First-principles data

GeS2 (amorphous), reaction S-S + HCl → S-Cl + H-S of one molecule with one S-S bond, at one 2.06 Å bond picked for a low product, with the attacked S bonded to 1 S and 1 Ge, and the leaving S to 1 S and 1 Ge at an angle of 114° to the bond / transition-state theory on r2SCAN+rVV10 (remark: not checked against measurements; a learned potential made the glass; may be several orders of magnitude too high; no tunnelling or back reaction) / decadic logarithm of the rate coefficient in s⁻¹ for a molecule in the site neighbouring the bond at 25 °C: -23.3 / reaction rate per bond at 25 °C in equilibrium with a gas reservoir at 1 bar (log10 of the value in s⁻¹): -23.4
m-hafnium oxide, copper–scandium complex (Cu_i–Sc_Hf), charge +1, spin 1/2, about C1 symmetry, nucleus: Hf with 7 O at 2.04 to 2.27 Å, 3.76 Å from the atom with the most spin / DFT-HSE06 (remark: hardly checked against measurements for such a metal; the isotropic part lacks core polarization) / smallest-magnitude principal value of the ¹⁷⁷Hf hyperfine tensor: 2.26 MHz / principal component of A(¹⁷⁷Hf) with the second-largest magnitude: 2.30 MHz / hafnium-177 hyperfine interaction tensor eigenvalue farthest from zero: 4.42 MHz
reaction Al(CH3O)* → Al* + CH3O* on Al-terminated D023-ZrAl3(110) / r2SCAN+rVV10//rev-vdW-DF2 (remark: this method puts whole depositions too far uphill) / reaction energy with each species adsorbed separately: -0.50 eV
gas-phase conversion of ReF6 to Re(OOH)F5 via protonolysis by H2O2 with release of HF / PW6B95-D3(BJ)//ωB97X-D3(BJ) (remark: the same calculation in ωB97M-V missed its lab check on transition metals' reaction enthalpies; strong spin-orbit coupling is left out) / enthalpy change of the reaction at 298 K: -27.2 kJ/mol
amorphous Ga-Zn oxide (Ga:Zn = 1:1), O atom (neighbours Ga at 1.84 Å (which has 4 O), Ga at 1.85 Å (4 O), Ga at 2.01 Å (5 O)), defect-free, quenched sample 2, 1 eV broadening, energy scale calibrated to ZnO's measured peak / LAK with a full core hole on r2SCAN geometries (remark: such values missed their lab check; a learned potential made the glass) / X-ray absorption onset E_onset at the O K edge (0.25 Mb criterion): 533.11 eV / O K-edge XAS centroid (528–548 eV): 538.81 eV / photon energy hν of the single maximum in the O K-edge photoabsorption cross-section: 534.9 eV
Mg replacing Al near the interface of an amorphous Al2O3 layer on amorphous InGaZnO4, 0.5 Å into the amorphous Al2O3 from interface 2, at a site bonded to 4 O / DFT-r2SCAN (remark: one site in one model; a metastable level in HSE06; the glass itself may hold the carrier; not converged with the cell's size; the same calculation in HSE06 missed its lab check) / 0/-1 CTL referenced to the VBM of amorphous InGaZnO4: 0.46 eV
inward diffusive transport of fluorine at the aluminum termination of θ-CuAl2(001), the most weakly bound atom of an adsorbed layer of 9.6 F atoms/nm² (7 per cell), with the others left on the surface, from its most stable site on the surface to that up to 2.15 Å deep / BEEF-vdW on rescaled rev-vdW-DF2 geometries (remark: not checked against measurements; the layer reconstructs the surface, and other reconstructions may be lower; a whole plane shifted sideways, so it may depend on the slab's size; the saddle leads to a state with a displaced host atom) / overall classical barrier height (ZPE excluded): 1.40 eV
amorphous In-Ga-Zn oxide (In:Ga:Zn = 4:1:1), O atom (neighbours Zn at 1.97 Å (which has 5 O), Ga at 1.97 Å (4 O), In at 2.19 Å (3 O), In at 2.22 Å (6 O); 3.6 Å from the defect) at an O vacancy (charge 0; the missing O was bonded to 3 In; nearest metals In at 1.5 Å, In at 2.3 Å, In at 2.8 Å, In at 3.8 Å and In at 3.9 Å) / r2SCAN with a full core hole (remark: such values missed their lab check; a learned potential made the glass; includes a lasting rearrangement of the glass) / oxygen K-edge absorption threshold shift ΔE relative to the same atom in the absence of the defect: 0.50 eV / ΔE_centroid (O K-edge XAS, relative to the same atom without the defect): 0.13 eV
CH3OH* → CH2OH* + H* on Ru(0001) precovered with 1.3 dmbd nm⁻², 1.59 nm² cell, dmbd: 2,3-dimethylbutadiene / RPBE//rev-vdW-DF2 (remark: the clean surface's cell may differ in width) / transition-state destabilisation relative to the clean surface, both energies referenced to the gas (positive = less stable): 0.21 eV
rutile (titanium dioxide), copper dopant on a titanium site, net spin 1 μB at charge -2 and 0 μB at charge -3 / DFT-HSE06 (remark: depends on the cell's size) / configuration-coordinate difference ΔQ between the q = -2 and q = -3 equilibrium geometries: 2.50 amu^½ Å / max. atomic displacement, -2/-3: 0.19 Å
unpassivated Pt(111) surface, reaction AlMe3 → AlMe2* + Me* (dissociative adsorption), 1.07 nm² cell / rev-vdW-DF2//r2SCAN+rVV10 (remark: r2SCAN+rVV10 missed its lab check on barriers; a higher saddle may lie on the way; its electronic state is in doubt; other bonds change too; the saddle covers only a later part of the step; the saddle covers only part of the step) / backward reaction barrier: 0.79 eV
Si diffusion along the Σ7 (321)[-111] symmetric tilt grain boundary in fcc Al / DFT-PBEsol (remark: the same calculation in r2SCAN missed its lab check) / E_m of the Si–vacancy complex on Al sites, ∥ [-111]: 0.58 eV / E_m of the Si–vacancy complex on Al sites, ∥ [1-45]: 0.58 eV / E_m of the Si interstitial/interstitialcy along [-111]: 0.88 eV / E_m of the Si interstitial/interstitialcy along [1-45]: 0.88 eV
a free-standing (101) film of 6 cation layers cut from tetragonal (P42/nmc) ZrO2, indexed on a 3.6 × 3.6 × 5.2 Å cell, bare, doped with 2 Dy for Zr and 1 O vacancy per 45 Å² cell, dopants in the second cation layer / r2SCAN on r2SCAN+rVV10 geometries (remark: the same calculation in r2SCAN+rVV10 missed its lab check; the doped film is only metastable with the dopants in the middle) / Dy segregation energy from the middle of the slab, negative values favourable: -0.444 eV per Dy
hydroxyl-terminated alpha-Al2O3(1-102) with 4.1 terminal and 4.1 bridging OH groups per square nanometer, surface Al atom (bonded to 6 O; 1.7 Å below the adsorbate-free surface's top heavy atom) beside reacted HCl (split into Cl (on Al) and H (on O)), coverage 0.82 per nm² / PBEsol ΔSCF on r2SCAN+rVV10 geometries (remark: its lab check passed, but had no case like this; its calibration, in a metal, may not carry over; other products may be lower) / Al 2p3/2 binding energy (referenced to the vacuum level of the adsorbate-free surface, calibrated to one measured line): 78.92 eV
β-Ga2O3 (space group C2/m), Au on Ga's site, on the Ga site with 6 O neighbours at a mean 2.00 Å, net spin 1 μB at charge +1 and 0 μB at charge 0 / HISS / configuration-coordinate difference ΔQ between the q = +1 and q = 0 equilibrium geometries: 2.45 amu^½ Å / max. atomic displacement, +1/0: 0.32 Å
non-crystalline Ga-Zn oxide of metal composition Ga:Zn = 1:2, O atom (bonded to 2 Ga and 1 Zn; 3.99 Å from the defect) at interstitial H (charge -1; as H on metal; nearest metals Zn at 1.6 Å, Zn at 1.8 Å, Ga at 3.2 Å, Ga at 3.4 Å and Zn at 3.5 Å) / DFT-r2SCAN (remark: not checked against measurements; a learned potential made the glass; usually not the lowest form at this charge; includes a lasting rearrangement of the glass; without the cell's charged background, about 0.2 eV higher per unit of positive charge; with the core hole its sign may differ) / ΔE_B(O 1s, initial state) with respect to the pristine-film O average: 0.41 eV / O 1s binding energy shift without final-state effects, relative to the same atom in the absence of the defect: -0.11 eV